Simulation summary

formula; symmetry; system; theory; remark; result
NO(ads) on θ-phase CuAl2(001), Al termination; -; lateral cell area: 1.46 nm²; r2SCAN+rVV10//rev-vdW-DF2; "not checked against measurements; the surface itself rearranges"; "integral adsorption energy per adsorbate at 5.5 nm⁻² (negative if bound) -4.09 eV; integral adsorption energy per adsorbate at 6.8 nm⁻² (negative if bound) -3.97 eV"
SnO2 (P42/mnm) with F on 3.12% of the O sites (1.7×10²¹ cm⁻³); -; periodic array of neutral dopants, at the undoped r2SCAN lattice, no spin-orbit coupling; r2SCAN; not checked against measurements; cell volume times rms matrix element of the dopant potential between conduction states separated by 0.82 Å⁻¹ and lying 1.90 eV from the band edge 33 eV Å³
bond scission in CH3CH2CH2* yielding CH3CH2CH* + H* on Si-terminated TiSi(210) (axes chosen so that b < c < a); -; -; r2SCAN+rVV10//rev-vdW-DF2; not checked against measurements; ΔE of reaction with adsorbates at infinite separation -0.25 eV
the reaction Al(N(CH3)2)Cl* → Al(N(CH3)2)* + Cl* on Al/Ir-terminated IrAl(110); -; -; rev-vdW-DF2; this method missed its lab check; barrier height from the adsorbed reactant to the transition state 0.86 eV
Mn-doped polar orthorhombic Hf0.5Zr0.5O2 (Pca2₁) with Mn on 3.12% of cation sites and charge-compensating vacancies on 1.56% of O sites; -; cell relaxed to zero stress, single Zr16Hf15MnO63 SQS, all units switched together via the tetragonal structure; r2SCAN; "the same calculation in r2SCAN+rVV10 missed its lab check; real films switch at far lower fields"; "forward intrinsic coercive field (maximum-slope estimate from the switching path) 11.5 MV/cm; backward intrinsic coercive field (maximum-slope estimate from the switching path) 10.3 MV/cm"
CaCu5-type Cu5Y; P6/mmm; (10-10)-oriented single crystal, current in the (10-10) plane at 90° to [0001], completely diffuse boundary scattering at the surfaces; r2SCAN + a Boltzmann size-effect model; "not checked against measurements; its bulk resistivity comes from a calculation that missed its lab check"; "electrical resistivity at T = 295 K for a square cross-section interconnect line with 5 nm width 30.8 uOhm cm; electrical resistivity at T = 295 K for a square cross-section interconnect line with 10 nm width 22.2 uOhm cm; electrical resistivity at T = 295 K for a square cross-section interconnect line with 20 nm width 17.2 uOhm cm"
amorphous HfO2 surface bearing 6.7 OH groups per nm²; -; inhibitor layer of trimethoxy(propyl)silane (bound by Si(nPr)(OMe)3 + H* → SiC5H13O2* + CH4O), 1.19 nm² supercell, coverage of 0.8 molecules/nm²; r2SCAN+rVV10; one patch of a glass that a learned potential made; "highest occupied state of the slab referenced to the vacuum level -5.46 eV; conduction-band edge of the slab with respect to the vacuum level -1.18 eV"
the reaction CCCCC* → CCC* + C2* on Co/Si-terminated CoSi(100); -; -; r2SCAN+rVV10//rev-vdW-DF2; "not checked against measurements; the slab's lower magnetic state isn't used"; ΔE of reaction with adsorbates at infinite separation -0.32 eV
monoclinic gallium(III) oxide; -; Ga vacancy neighboring O-site N, charge -1, spin 1/2, on the Ga site with 4 O at a mean 1.84 Å and the O site with 3 Ga at a mean 1.87 Å, about C1 symmetry, nucleus: O with 1 N at 1.34 Å and 1 Ga at 2.05 Å, 1.34 Å from the atom with the most spin; HSE06; this charge is never the stable one; integrated p spin density inside the atomic PAW sphere 0.198 electrons
ZrN; Fm-3m; free-standing 0.65 nm thick (110) film, 4 atomic layers; PBEsol on rescaled r2SCAN geometries; functionals differ widely on its moments; Fermi-level DOS per atom 0.361 states/(eV atom)
second intermediate in the aqueous cleavage of the Ge-Si bond of GeH(OH)2-SiH3 (a cluster model of SiGe) by F⁻; -; "3 further explicit waters, etchant at 1 mol/L, associative path; at this point: with the bond broken and a new group on the center"; B3LYP-D4/C-PCM; -; "germanium–silicon separation along the bond to the leaving group 4.417 angstrom; Ge–F bond distance (new bond) 1.789 angstrom; ∠(new ligand–central atom–leaving group) 75 degrees"
4H-SiC(000-1) with bilayer-height steps and H termination away from the reaction site; -; reaction Cl* + H* → HCl(g) (recombinative desorption) at an atom of a step's edge and a top atom bonded to it (Si-Cl and C-H), lateral cell area of 2.62 nm²; RPBE//r2SCAN+rVV10; not checked against measurements; "net reaction energy to the desorbed, separated products 3.19 eV; E_rxn, adsorbed final state, no desorption 3.32 eV; E_des (product) -0.13 eV"
amorphous silicon oxyfluoride (SiOF) whose F atomic fraction is 7% (represented by Si36F8O68); -; reaction Si-F + HF → Si-F + HF of one molecule with one Si-F bond, at one 1.58 Å bond picked as typical, with the attacked Si bonded to F at 1.58, O at 1.60, O at 1.60 and O at 1.61 Å, and the leaving F to 1 Si, in the product; r2SCAN+rVV10; the glass is a bond-switching model; distance from the molecule-derived F to the attacked Si site 1.58 angstrom
bcc Mo(100) roughened by 0.25 monolayer of its own atoms on random lattice sites; -; averaged over 2 independent structures, in-plane cell area 159 Å²; PBEsol + Boltzmann transport; "the same calculation in r2SCAN missed its lab check; the bare face reconstructs in this cell"; "diffuse scattering fraction 1 - p (0 for specular scattering) 0.791; Δρ·d per surface, thick-film limit 9.69 μΩ cm nm"
low-density amorphous InGaZnO4 (4.75 g/cm³); -; O atom (bonded to 2 Ga and 1 Zn at 1.83 to 1.94 Å), quenched structure 7, no defects; r2SCAN; "such values missed their lab check; a learned potential made the glass"; "¹⁷O NMR quadrupolar coupling parameter C_Q 5.70 MHz; EFG asymmetry parameter η 0.13"
pristine α-Al2O3(0001); -; "N atom (in C2H6N; bonded to 2 C, and to Al of the surface) of reacted Ta(NMe2)5 (split into C8H24N4Ta (on Al and O) and C2H6N (on Al)), surface coverage 0.73 nm⁻²"; r2SCAN on r2SCAN+rVV10 geometries; other products may be lower; "ground-state QTAIM charge of N -1.46 e; Bader charge of N with the core hole (hole charge included) -1.28 e; adsorbate's uptake of Bader electrons in response to core ionisation (overstates the charge transfer) 0.14"
aqueous [Ce(SO4)2(H2O)5]; -; "distorted capped square antiprismatic, singlet, ligand bound by 4 sulfuryl O; ligand, in any protonation state: sulfate"; B3LYP-D4/C-PCM with no outer waters; -; highest harmonic frequency 3826 cm⁻¹
gas-phase reaction Ti(OiPr)4 + H2O → Ti(OH)(OiPr)3 + iPrOH; -; -; ωB97M-V//PBE0-D3(BJ); not checked against measurements; "reaction enthalpy at 298 K 15.0 kJ/mol; ΔG_rxn at 298 K and 1 bar 3 kJ/mol; ΔG_rxn at 500 K and 1 bar -8 kJ/mol; ΔG_rxn at 700 K and 1 bar -20 kJ/mol"
Ru on Pt's site in free-standing monolayer 1T-PtS2; -; -; r2SCAN+rVV10; -; stable charge state at midgap Fermi level 0.00 e
ordered Hf0.5Zr0.5O2; Pc; Hf-site Si, ordered phase of the alloy, minimum-energy defect configuration at each q; HSE06; not checked against measurements; "lowest eigenvalue of the elastic dipole tensor in charge state 0 (positive for lattice expansion) 4.2 eV; middle principal value of the elastic dipole tensor Pij at q = 0 (positive = expands the crystal) 10.5 eV; highest principal component of the elastic dipole tensor, P_max (charge state 0, positive for expansion of the host) 12.1 eV"
amorphous SiO2 bearing 4.1 OH groups per square nanometer; -; "Cl atom (in Cl2Hf; bonded to Hf; one of 2 alike) of the adsorbed product of the step O-H* + O-HfCl3* → (O)2HfCl2* + HCl (earlier: HfCl4 binds at O-H and loses Cl as HCl), surface coverage 0.69 nm⁻²"; r2SCAN ΔSCF on r2SCAN+rVV10 geometries; "not checked against measurements; one small patch, and a learned potential made the glass; the surface is metastable, as it has a lower form; the product may have lower forms"; "Cl 2p3/2 CLS vs. Hf-bonded Cl in gas-phase HfCl4 -0.77 eV; Cl 2p3/2 initial-state shift vs. Hf-bound Cl in HfCl4(g) -0.31 eV; screening term in ΔEB(Cl 2p3/2) relative to Hf-bound Cl in HfCl4(g) -0.46 eV"
substitutional Zr at the Ni site of the Σ5 (210)[001] symmetric tilt grain boundary in CsCl-type NiAl; -; 1 solute atom per 0.73 nm²; PBEsol; "not checked against measurements; a lower, rearranged form isn't counted"; solute binding energy at the most stable site relative to a substitutional site in bulk NiAl, negative if bound -1.49 eV
amorphous mixed oxide of indium, gallium and zinc in the atomic proportions 2:1:3; -; "In atom (neighbours O at 2.08, 2.13, 2.13, 2.15, 2.16 and 2.56 Å; nearest metal Zn at 2.99 Å; 4.53 Å from the defect) at an O vacancy holding one H (charge 0; as H on metal; the missing O was bonded to 1 In and 3 Zn; nearest metals Zn at 1.9 Å, Zn at 2.2 Å, In at 2.2 Å, Zn at 2.4 Å and Zn at 3.2 Å)"; HSE06 on r2SCAN geometries; "not checked against measurements; a learned potential made the glass; it may ionize in a larger cell; this method's Ga and In couplings were 30 to 70% too small in two measured radicals; the isotropic part lacks core polarization; this form is never the stable one in HSE06"; "isotropic part of the ¹¹⁵In hyperfine tensor 91.0 MHz; principal value of A(¹¹⁵In) with the smallest magnitude 87.0 MHz; ¹¹⁵In A-tensor principal value (middle by absolute value) 87.0 MHz; ¹¹⁵In hyperfine coupling tensor principal component (largest in magnitude) 97.0 MHz"
amorphous InZnO_x with In/Zn = 1/1 (atomic ratio); -; -; DD-PBE0; a learned potential made the glass; ion-clamped dielectric constant 4.03